Simulation summary

r2SCAN predicts that rhombohedral Y3S2 [R-3m, no. 166] has a 400–700 nm absorption cross section per volume of a sphere in water in the small-particle limit of 37 μm²/μm³ and a 700–1350 nm absorption cross section per volume of a sphere in water in the small-particle limit of 7.8 μm²/μm³.
r2SCAN shifted to the HSE06 gap+SOC gives orthorhombic BiI2F [Immm, no. 71] a long-wavelength limit of the optical refractive index n∞ of 2.58, an optical dielectric constant of 6.68, a RI at 589 nm of 3.35, an optical anisotropy Δn in the long-wavelength limit of 1.012, a 589 nm birefringence of 2.035 and a direct absorption onset at α = 1 μm⁻¹ of 2.15 eV.
r2SCAN gives Ca3Ga3Sn2O12 [Ia-3d] a C11 of 208 GPa, a C12 of 89.7 GPa and a C44 of 45.6 GPa.
r2SCAN gives bcc Pt a N(EF) including spin-orbit coupling of 0.92 per eV per atom and a cohesive energy with SOC of 5.04 eV per atom. Measurements on Pt (Fm-3m) find a cohesive energy of 5.85 eV per atom (298 K).
r2SCAN+rVV10 predicts that monoclinic AuGeSb [C2, no. 5] has a minimum Ge–Ge interatomic distance of 2.48 Å, a shortest Au–Ge bond length of 2.49 Å and a shortest Ge–Sb bond length of 2.66 Å.
r2SCAN+U+rVV10 predicts that triclinic C6H20CoN2O12 [P-1, no. 2] has a magnetic moment of 0.1 Bohr magnetons per atom.
r2SCAN+U gives triclinic MgMnP2O7 [P-1, no. 2] an E_form of -2.6 eV per atom.
r2SCAN predicts that TiW4B6 [Cmmm] has an electronic DOS at the Fermi energy of 0.33 per eV per atom.